Calculated properties

Task: estimate the r2SCAN result for a Ga atom (bonded to 4 O; 3.77 Å from the defect) at an O vacancy holding one H (charge -1; as H on metal; the missing O was bonded to 2 Ga and 1 Zn; nearest metals Ga at 1.2 Å, Ga at 1.7 Å, Zn at 2.7 Å, Ga at 3.5 Å and Zn at 3.6 Å) in non-crystalline Ga-Zn oxide of metal composition Ga:Zn = 1:1 (remark: not checked against measurements; a learned potential made the glass; metals trap two of the electrons; without the cell's charged background, about 0.2 eV higher per unit of positive charge; with the core hole its sign may differ).
Answer: initial-state chemical shift of the Ga 1s binding energy from its mean in the defect-free film -0.30 eV and Ga 1s binding energy shift in the initial-state approximation, relative to the same atom without the defect -0.04 eV

Task: estimate the r2SCAN+rVV10 result for the band of the rock of CH3 bonded to Si (mixed with the antisymmetric Si-C stretch of CH3 bonded to Si; the 2nd highest in wavenumber of 3 such; 2 modes per cell) at the reacting site before the step O-SiMe3* + SiCl4 → O-SiCl3* + SiMe3Cl (earlier: SiMe3(NMe2) binds at O-H and loses NMe2 as HNMe2) on hydroxylated (101) face of α-cristobalite SiO$_{2}$ with 4.9 OH nm⁻² present as single silanols (simulation cell of 1.6 nm²).
Answer: proportion of the band due to the named motion 58 %

Task: estimate the r2SCAN result for a Zn atom (bonded to 4 O; 3.44 Å from the defect) at interstitial H (charge -1; as H on metal; nearest metals Zn at 1.7 Å, Ga at 1.7 Å, Ga at 2.8 Å, Ga at 3.0 Å and Ga at 3.4 Å) in non-crystalline Ga-Zn oxide of metal composition Ga:Zn = 2:1 (remark: such values missed their lab check; a learned potential made the glass; usually not the lowest form at this charge; the sign means little, as η is near 1).
Answer: ⁶⁷Zn quadrupolar coupling constant C_Q 17.5 MHz and η$_{Q}$ 1

Task: estimate the result of a mean-field microkinetic model on r2SCAN+rVV10//rev-vdW-DF2 (worse than guessing on published processes) for thermal ALD Cu from Cu(hfac)(COD) with subsequent SiH(CH$_{3}$)$_{3}$ exposures on Cu(111) (doses: 10 Pa for 2 s then 100 Pa for 10 s, with 5 s purges, cod: 1,5-cyclooctadiene, hfac: hexafluoroacetylacetonate) (remark: this model missed its lab check; the precursor already loosens a ligand as it lands; the model has no sink for the precursor's carbon, so any that stays limits growth; no growth of Cu, with solid C favoured; that may be false, as this functional puts deposition too far uphill).
Answer: net growth per cycle (GPC) of Cu at 300 °C 0.00 atoms/nm² and net growth per cycle (GPC) of Cu at 400 °C 0.00 atoms/nm²